* Rb₂KMnF₆ [#87]: HSE06 (remark: doubtful) calculated widest gap in the density of states around E_F 3.745 eV
* CaPb3O2Po2 [Imma]: HSE06 mean shortest distance from Ca to any other atom 2.180 Å